{"formula": "isolated neutral Hf–Au atom pair", "case": "lowest state identified, spin-unrestricted SCF", "xc": "scalar-relativistic r2SCAN", "remark": "spin-contaminated, so the true ground state's may differ", "net number of unpaired electrons at 1.6 Å": 1, "net number of unpaired electrons at 2.2 Å": 1}
{"formula": "an isolated pair of neutral Zn atoms", "case": "lowest electronic state found, spin-unrestricted", "xc": "scalar-relativistic r2SCAN", "net number of unpaired electrons at 0.25 Å": 2, "net number of unpaired electrons at 0.3 Å": 2, "net number of unpaired electrons at 0.35 Å": 2, "net number of unpaired electrons at 0.4 Å": 2, "net number of unpaired electrons at 0.45 Å": 2, "net number of unpaired electrons at 0.5 Å": 2}
{"formula": "an isolated pair of neutral B and Pb atoms", "case": "lowest electronic state found, spin-unrestricted", "xc": "scalar-relativistic CCSD(T)", "remark": "unlike r2SCAN's", "net number of unpaired electrons at 1.8 Å": 1}
{"formula": "an isolated pair of neutral Kr and Ta atoms", "case": "lowest electronic state found, spin-unrestricted", "xc": "scalar-relativistic Hartree-Fock", "remark": "unlike r2SCAN's", "net number of unpaired electrons at 3 Å": 5}
{"formula": "isolated neutral P–As atom pair", "case": "lowest state identified, spin-unrestricted SCF", "xc": "scalar-relativistic r2SCAN", "net number of unpaired electrons at 0.5 Å": 2, "net number of unpaired electrons at 0.6 Å": 2, "net number of unpaired electrons at 0.7 Å": 0.00, "net number of unpaired electrons at 0.8 Å": 0.00, "net number of unpaired electrons at 0.9 Å": 0.00, "net number of unpaired electrons at 1 Å": 0.00}
{"formula": "isolated neutral Mn–Br atom pair", "case": "lowest state identified, spin-unrestricted SCF", "xc": "scalar-relativistic CCSD(T)", "remark": "unlike r2SCAN's", "net number of unpaired electrons at 0.4 Å": 0.00}
{"formula": "an isolated pair of neutral Li and Se atoms", "case": "lowest electronic state found, spin-unrestricted", "xc": "scalar-relativistic r2SCAN", "net number of unpaired electrons at 0.1 Å": 1, "net number of unpaired electrons at 0.125 Å": 1, "net number of unpaired electrons at 0.15 Å": 1, "net number of unpaired electrons at 0.2 Å": 1, "net number of unpaired electrons at 0.25 Å": 1, "net number of unpaired electrons at 0.3 Å": 1}
{"formula": "isolated neutral B–La atom pair", "case": "lowest state identified, spin-unrestricted SCF", "xc": "scalar-relativistic r2SCAN", "net number of unpaired electrons at 0.6 Å": 2, "net number of unpaired electrons at 0.7 Å": 0.00, "net number of unpaired electrons at 0.8 Å": 0.00, "net number of unpaired electrons at 0.9 Å": 0.00, "net number of unpaired electrons at 1 Å": 0.00, "net number of unpaired electrons at 1.1 Å": 0.00}
{"formula": "isolated neutral Mg–Ca atom pair", "case": "lowest state identified, spin-unrestricted SCF", "xc": "scalar-relativistic r2SCAN", "net number of unpaired electrons at 2.4 Å": 2, "net number of unpaired electrons at 2.6 Å": 2, "net number of unpaired electrons at 2.8 Å": 2, "net number of unpaired electrons at 3 Å": 0.00, "net number of unpaired electrons at 3.25 Å": 0.00, "net number of unpaired electrons at 3.5 Å": 0.00}
{"formula": "an isolated pair of neutral F and Sn atoms", "case": "lowest electronic state found, spin-unrestricted", "xc": "scalar-relativistic Hartree-Fock", "remark": "unlike r2SCAN's", "net number of unpaired electrons at 0.6 Å": 3}
{"formula": "isolated neutral Cu–Sb atom pair", "case": "lowest state identified, spin-unrestricted SCF", "xc": "scalar-relativistic ωB97M-V", "remark": "unlike r2SCAN's", "net number of unpaired electrons at 0.4 Å": 0.00}
{"formula": "an isolated pair of neutral Sr and Pd atoms", "case": "lowest electronic state found, spin-unrestricted", "xc": "scalar-relativistic CCSD(T)", "remark": "unlike r2SCAN's", "net number of unpaired electrons at 0.45 Å": 2, "net number of unpaired electrons at 0.6 Å": 0.00}
{"formula": "isolated neutral Ru–W atom pair", "case": "lowest state identified, spin-unrestricted SCF", "xc": "scalar-relativistic r2SCAN", "net number of unpaired electrons at 2 Å": 2}
{"formula": "isolated neutral Ar–Hf atom pair", "case": "lowest state identified, spin-unrestricted SCF", "xc": "scalar-relativistic PBE0", "remark": "unlike r2SCAN's", "net number of unpaired electrons at 1.5 Å": 2}
{"formula": "isolated neutral Na–Tc atom pair", "case": "lowest state identified, spin-unrestricted SCF", "xc": "scalar-relativistic r2SCAN", "net number of unpaired electrons at 0.8 Å": 2, "net number of unpaired electrons at 0.9 Å": 2, "net number of unpaired electrons at 1 Å": 2, "net number of unpaired electrons at 1.1 Å": 2, "net number of unpaired electrons at 1.2 Å": 2, "net number of unpaired electrons at 1.3 Å": 2}
{"formula": "isolated neutral Tc–Au atom pair", "case": "lowest state identified, spin-unrestricted SCF", "xc": "scalar-relativistic ωB97M-V", "remark": "unlike r2SCAN's", "net number of unpaired electrons at 0.8 Å": 2, "net number of unpaired electrons at 1.5 Å": 2, "net number of unpaired electrons at 2 Å": 4, "net number of unpaired electrons at 2.2 Å": 4}
{"formula": "isolated neutral B–Se atom pair", "case": "lowest state identified, spin-unrestricted SCF", "xc": "scalar-relativistic r2SCAN", "net number of unpaired electrons at 1.4 Å": 1, "net number of unpaired electrons at 1.5 Å": 1}
{"formula": "isolated neutral H–B atom pair", "case": "lowest state identified, spin-unrestricted SCF", "xc": "scalar-relativistic r2SCAN", "net number of unpaired electrons at 0.05 Å": 2, "net number of unpaired electrons at 0.07 Å": 2, "net number of unpaired electrons at 0.1 Å": 2, "net number of unpaired electrons at 0.125 Å": 2, "net number of unpaired electrons at 0.15 Å": 2, "net number of unpaired electrons at 0.2 Å": 2}
{"formula": "isolated neutral Zr–Nb atom pair", "case": "lowest state identified, spin-unrestricted SCF", "xc": "scalar-relativistic PBE0", "remark": "unlike r2SCAN's", "net number of unpaired electrons at 0.35 Å": 3, "net number of unpaired electrons at 1.8 Å": 3}
{"formula": "an isolated pair of neutral S and Hg atoms", "case": "lowest electronic state found, spin-unrestricted", "xc": "scalar-relativistic MP2", "remark": "unlike r2SCAN's", "net number of unpaired electrons at 2.4 Å": 0.00}
{"formula": "isolated neutral B–Y atom pair", "case": "lowest state identified, spin-unrestricted SCF", "xc": "scalar-relativistic Hartree-Fock", "remark": "unlike r2SCAN's", "net number of unpaired electrons at 1.6 Å": 4, "net number of unpaired electrons at 1.8 Å": 4}
{"formula": "an isolated pair of neutral O and Ti atoms", "case": "lowest electronic state found, spin-unrestricted", "xc": "scalar-relativistic r2SCAN", "net number of unpaired electrons at 0.4 Å": 0.00, "net number of unpaired electrons at 0.45 Å": 2, "net number of unpaired electrons at 0.5 Å": 2, "net number of unpaired electrons at 0.6 Å": 4, "net number of unpaired electrons at 0.7 Å": 2, "net number of unpaired electrons at 0.8 Å": 2}
{"formula": "isolated neutral Na–Fe atom pair", "case": "lowest state identified, spin-unrestricted SCF", "xc": "scalar-relativistic r2SCAN", "net number of unpaired electrons at 1 Å": 1, "net number of unpaired electrons at 1.1 Å": 1, "net number of unpaired electrons at 1.2 Å": 1, "net number of unpaired electrons at 1.3 Å": 1, "net number of unpaired electrons at 1.4 Å": 3, "net number of unpaired electrons at 1.5 Å": 3}
{"formula": "isolated neutral Ag–Ir atom pair", "case": "lowest state identified, spin-unrestricted SCF", "xc": "scalar-relativistic ωB97M-V", "remark": "unlike r2SCAN's", "net number of unpaired electrons at 1.6 Å": 0.00}